DFT results

| Crystal | Symmetry | Case | Method | Remark | Result |
|---|---|---|---|---|---|
| Zr2TiC2 | C2/m | - | TASK | - | density of states within about 0.4 eV of the Fermi level 0.385 states/eV per atom |
| NbRh | P4/mmm | vanadium at the Nb position, on 1 of 16 sublattice sites | HSE06 | - | density of states within about 0.4 eV of the Fermi level 0.652 states/eV per atom |
| AsMgPt | F-43m | neutral As-on-Pt antisite, cell size N_atoms = 48 | PBEsol | doubtful | density of states within about 0.4 eV of the Fermi level 0.361 states/eV per atom |
| Li3Nb4O12Sr | Im-3 | - | AM05 | - | density of states within about 0.4 eV of the Fermi level 0.146 states/eV per atom |
| MnRh2Zr | Fm-3m | - | EV93 | - | density of states within about 0.4 eV of the Fermi level 0.441 states/eV per atom; spin polarisation near the Fermi level -18.63 %; largest spin moment on one atom 3.933 μB |
| CaCoGa4 | Cmcm | Ge substituting for Ga (4-fold site), 12.5% Ge | HSE06 | - | density of states within about 0.4 eV of the Fermi level 0.331 states/eV per atom |
| As3Ti4 | I-43d | neutral native Ti interstitial, cell size N_atoms = 28 | PBEsol | - | density of states within about 0.4 eV of the Fermi level 0.721 states/eV per atom |
| GaNiO4Zn | Imma | - | EV93 | - | density of states within about 0.4 eV of the Fermi level 0.222 states/eV per atom; spin polarisation near the Fermi level 94.42 %; largest spin moment on one atom 0.797 μB |
| Nb4W3 | P1 | neutral vacancy on the W sublattice (next to 9 Nb and 5 W), cell size N_atoms = 35 | PBEsol | doubtful: it relaxed to a cell whose proportions differ from the given one's by over 8% | density of states within about 0.4 eV of the Fermi level 0.829 states/eV per atom |
| AgCu2Pd3 | P4/mmm | neutral Ag-on-Cu antisite, cell size N_atoms = 24 | optB86b-vdW | - | density of states within about 0.4 eV of the Fermi level 1.023 states/eV per atom |
| Nb2PtSi2 | C2/m | - | HSE06 | - | density of states within about 0.4 eV of the Fermi level 0.259 states/eV per atom |
| Sc2IrAl | Fm-3m | - | TPSS | - | density of states within about 0.4 eV of the Fermi level 0.424 states/eV per atom |